trigonal W2SSe3 (P3m1, trigonal), neutral antisite Se on the S sublattice, supercell of 24 atoms | HSE06@PBE | calculated largest spacing between adjacent energy levels near the Fermi level 1.265 eV | calculated energy gap between occupied and unoccupied states 1.265 eV
cubic CdSe (Fm-3m, cubic), (001) facet, film 14.3 angstroms in thickness | PBE (remark: doubtful) | electronic DOS in a window of about ±0.2 eV centered on the Fermi energy 0.159 states/eV per atom
trigonal InAlPSb (P3m1, trigonal) | PET-OMAD-S (machine-learned potential) | volume per atom 27 Å3/atom
tetragonal ZrSnO4 (I4_1/amd, tetragonal), (001) facet, film 3.4 angstroms in thickness | PBEsol | surface energy γ 1.4 J m-2
Ge2Si (P-1), neutral Si vacancy (next to 4 Ge), 24-atom cell | r²SCAN | average outward displacement of the defect's nearest neighbors -0.125 Å | largest displacement magnitude among host-lattice atoms 0.352 Å
cubic Ge3N4 (I-43d, cubic), neutral Ge vacancy, supercell of 28 atoms | PBE+D3(BJ) | calculated largest spacing between adjacent energy levels near the Fermi level 0.956 eV | calculated energy gap between occupied and unoccupied states 0.171 eV
orthorhombic TiSe (Pnma, orthorhombic), (100) facet, film 12.8 angstroms in thickness | LDA | work function φ 5.0 eV
trigonal Cd3SeTe2 (P3m1, trigonal), (11-20) facet, film 6.9 angstroms in thickness | PET-MAD-S 1.6 (machine-learned potential) | surface energy γ 0.3 J m-2
orthorhombic Al4P2AsSb (Pmm2, orthorhombic) | PBE (remark: doubtful) | total (electronic + ionic) dielectric constant 12
cubic MnGa (P2_13, cubic), (001) facet, film 7.1 angstroms in thickness | PBEsol | surface energy γ 1.6 J m-2
Li2AgNbS4 (P-42m) | PBEsol | electron effective mass 1.10 mₑ
trigonal PbSi3C4 (P3m1, trigonal) | PBEsol | a 3.230 Å | c-axis lattice parameter 10.72 Å
AgCu3O2 (Cmce), (110) surface, 4.4 Å film | PBEsol+U+D3 (remark: doubtful: it includes the strain energy of another functional's geometry) | surface energy γ 1.4 J m-2
monoclinic CrMnAlSb (P2_1, monoclinic), (001) facet, film 5.0 angstroms in thickness | r2SCAN+rVV10 (remark: doubtful: it includes the strain energy of another functional's geometry) | surface energy γ 0.7 J m-2
t-ZrO2, (100) facet, film 5.4 angstroms in thickness | PBE | calculated direct gap Eg,dir 2.605 eV; vs measured: ZrO2 (tetragonal, P42/nmc): smallest direct gap 5.87 eV (film, nanostructure, 5 nm layers in Al2O3 nanolaminate, Al2O3 absorption subtracted, optical transmission and reflection)
TiSnSe4 (Imma), (110) surface, 10.4 Å film | PET-OMAD-S (machine-learned potential) | surface energy γ 0.3 J m-2